First-principles data

SevenNet-0 (machine-learned potential) predicts that CoPt2Pd3 (R32, No. 155) has a mean atomic volume of 14.9 Å3/atom.

DFT-r2SCAN gives SrMgGa4 (P6/mmm) an average DOS within approximately ±0.2 eV of the Fermi level of 0.421 states/eV per atom.

evGW0@r²SCAN predicts that Ge3Cl8 (F-43c, No. 219) (external pressure of 6 GPa) has a theoretical Eg (direct) of 6.731 eV.

SevenNet-l3i5 (machine-learned potential) predicts that ordered In1.5Ga0.5NAs (Cm, No. 8) has a K0 of 71 GPa.